{"compound": "silver gold antimonide Ag2Au8Sb", "space_group": "P4/mmm", "method": "DFT (r2SCAN)", "reflectance (450 nm) [%]": 59, "reflectance (550 nm) [%]": 70, "reflectance (633 nm) [%]": 72, "reflectance (650 nm) [%]": 75}
{"compound": "mercury pyroantimonate pyrochlore", "method": "hybrid DFT (HSE06)", "calculated band gap [eV]": 1.48}
{"compound": "W3BC", "space_group": "Cmcm", "method": "DFT (r2SCAN)", "elastic constant (C44) [GPa]": 122, "elastic constant (C55) [GPa]": 188, "elastic constant (C66) [GPa]": 230}
{"compound": "NaYBr4", "space_group": "P2/m", "method": "r²SCAN + SOC", "valence spin splitting [meV]": 0.00, "valence spin splitting coefficient α [eV Å]": 0.00, "conduction spin splitting [meV]": 0.00, "conduction spin splitting coefficient α [eV Å]": 0.00}
{"compound": "lutetium palladium arsenide LuPdAs", "space_group": "P-62m", "method": "DFT (r2SCAN)", "remark": "metallic, and in good metals electrons carry most of the heat", "bulk over shear modulus": 2.30, "longitudinal sound speed [km/s]": 4.18, "transverse sound speed [km/s]": 2.20, "mean sound speed [km/s]": 2.46, "Debye temperature [K]": 277, "minimum lattice thermal conductivity [W/(m K)]": 0.69}
{"compound": "Mg3IrIn3 intermetallic", "space_group": "P6_3/mmc", "method": "DFT (r2SCAN)", "volume [Å³/atom]": 20.7}
{"compound": "sodium thorium protactinium telluride Na3ThPa2Te6", "space_group": "P-1", "method": "r²SCAN+rVV10", "states at Fermi level with spin-orbit coupling [per eV per atom]": 0.38}
{"compound": "thorium titanate", "space_group": "C2/c", "method": "DFT (r2SCAN)", "elastic constant (C46) [GPa]": -4.8}